The initial uptake of HfCl4 after the inhibitor CF3COOH (100 Pa; a layer with a one-molecule gap in each cell wherever it stays) on bare W(110) vs. amorphous Si$_3$N$_4$ (4.3 nm⁻² NH$_2$, 4.3 nm⁻² NH) (precursor partial pressure 10 Pa) was studied in transition-state theory on optB88-vdW//r2SCAN+rVV10 (no better than guessing on published processes) (remark: r2SCAN+rVV10 missed its lab check on sticking probabilities; first steps on ideal surfaces, not a film's selectivity; one patch of a glass that a learned potential made; the slab has a lower form; this approach missed its lab check on selectivity; uptake on Si3N4 may be too high; uptake on W(110) is rough), where its base-10 logarithm of the uptake rate on W(110) relative to Si$_3$N$_4$ at 150 °C equals 3.1 and its base-10 logarithm of the uptake rate on W(110) relative to Si$_3$N$_4$ at 250 °C equals 2.8.